At the DFT-r2SCAN level, a neutral germanium-site vacancy in Br1 Cs1 Ge1 I2 (P1) (30-site supercell, all Δμ = 0 relative to the elemental phases) (remark: doubtful) shows an E_f of 1.0 eV.
According to DFT-HSE06, a neutral Ag vacancy (4-fold site) in BaAg2CuF8 (I-4) (24-atom cell, from the pure elements) (remark: doubtful: it includes the strain energy of another functional's geometry) has an E_f of 5.0 eV.
At the SOGGA level, neutral interstitial hydrogen in indium(III) arsenide (P4_2/mnm) (32-site supercell, μ_In at the In-rich limit) (remark: doubtful) shows an E_f of 0.9 eV.
According to PET-MAD-S 1.6 (machine-learned potential), a neutral Ge-on-Sn antisite (next to 2 Ge and 2 Si) in Si5Ge3Sn2 (Imm2) (30-atom cell, from the pure elements) has an E_f of -0.3 eV.
At the DFT-r2SCAN level, a neutral platinum-site vacancy (next to 8 Pt and 4 Y) in Cr1 Pt6 Y1 (P4/mmm) (32-site supercell, all Δμ = 0 relative to the elemental phases) shows an E_f of 1.1 eV.
At the N12 level, neutral interstitial fluorine in Br5 Pb2 Rb1 (I4/mcm) (32-site supercell, all Δμ = 0 relative to the elemental phases) (remark: doubtful: it includes the strain energy of another functional's geometry) shows an E_f of -0.9 eV.
At the DFT-r2SCAN level, neutral interstitial copper in Ga6 N1 P5 (C222) (24-site supercell, all Δμ = 0 relative to the elemental phases) shows an E_f of 2.1 eV.
At the r²SCAN+SOC level, a neutral Ir interstitial in La2Ir4Sn3Ge (P-4m2) (30-atom cell, from the pure elements) (remark: doubtful: it includes the strain energy of another functional's geometry) shows an E_f of 1.2 eV.
At the DFT-r2SCAN level, a neutral tantalum-site vacancy (11-fold site) in Ni4 P4 Ta5 (P-1) (26-site supercell, all Δμ = 0 relative to the elemental phases) shows an E_f of 2.1 eV.
At the PET-OMat-S (machine-learned potential) level, a neutral antimony-site vacancy (site 1 of 2) in ordered InAs0.5Sb0.5 (P1) (32-site supercell, all Δμ = 0 relative to the elemental phases) shows an E_f of 1.9 eV.
According to PET-OMat-S (machine-learned potential), neutral nickel on the tin site (9-fold site) in Ca2 Ni1 Sn2 (C2/m) (30-site supercell, all Δμ = 0 relative to the elemental phases) has an E_f of 1.5 eV.
According to DFT-HSE06, a neutral copper-site vacancy (site 2 of 2) in Cu6 Ga1 Zn1 (P-6m2) (24-site supercell, all Δμ = 0 relative to the elemental phases) (remark: doubtful: it includes the strain energy of another functional's geometry) has an E_f of 0.7 eV.
According to rev-vdW-DF2, a neutral platinum-site vacancy (site 3 of 4) in Pt4 S1 Se4 Te3 (Pm) (24-site supercell, all Δμ = 0 relative to the elemental phases) (remark: doubtful: it includes the strain energy of another functional's geometry) has an E_f of 2.4 eV.
At the DFT-HSE06 level, neutral interstitial arsenic in ordered Ga0.25Al0.75As (Cm) (32-site supercell, all Δμ = 0 relative to the elemental phases) (remark: doubtful: it includes the strain energy of another functional's geometry) shows an E_f of 3.7 eV.
According to r²SCAN+D3(BJ)-ATM, a neutral hydrogen-site vacancy (site 1 of 4) in H4 N2 Te1 Zn1 (P2_1) (32-site supercell, all Δμ = 0 relative to the elemental phases) has an E_f of 1.5 eV.
At the DFT-r2SCAN level, a neutral As-on-Al antisite in InAlAsSb (Pmn21) (32-atom cell, from the pure elements) shows an E_f of 2.0 eV.
According to DFT-HSE06, a neutral gallium-site vacancy (9-fold site) in Ga5 Rh2 (P-1) (28-site supercell, μ_Rh at the Rh-rich limit) (remark: doubtful: it includes the strain energy of another functional's geometry) has an E_f of 0.9 eV.
According to r²SCAN+rVV10, neutral interstitial carbon in As1 Ta3 (P1) (32-site supercell, μ_As at the As-rich limit) (remark: doubtful: it includes the strain energy of another functional's geometry) has an E_f of 0.6 eV.
According to PET-OMat-S (machine-learned potential), neutral indium on the tellurium site in Ga3 In1 Se3 Te1 (P3m1) (32-site supercell, all Δμ = 0 relative to the elemental phases) (remark: doubtful: it includes the strain energy of another functional's geometry) has an E_f of 2.1 eV.
At the DFT-PBEsol level, a neutral F interstitial in elpasolite-type K2LiFeF6 (Fm-3m) (30-atom cell, from the pure elements) shows an E_f of 0.6 eV.
According to rVV10, a neutral S-on-Se antisite (site 3 of 3) in Pt5S4Se3Te3 (P1) (30-atom cell, from the pure elements) has an E_f of -0.1 eV.
At the DFT-PBEsol level, a neutral Sc-on-Mg antisite in MgLa5Sc2 (I4mm) (32-atom cell, from the pure elements) shows an E_f of 0.1 eV.
At the DFT (LDA) level, a neutral tellurium-site vacancy in Bi2 La3 Te1 (P-3m1) (24-site supercell, all Δμ = 0 relative to the elemental phases) (remark: doubtful: it includes the strain energy of another functional's geometry) shows an E_f of 4.5 eV.
According to DFT-HSE06, neutral interstitial phosphorus in Al3 As3 In2 P2 (C2) (30-site supercell, all Δμ = 0 relative to the elemental phases) has an E_f of 3.0 eV.
At the DFT-r2SCAN level, neutral molybdenum on the tantalum site in Mo2 Ta1 Ti2 (R-3m) (35-site supercell, all Δμ = 0 relative to the elemental phases) shows an E_f of 0.2 eV.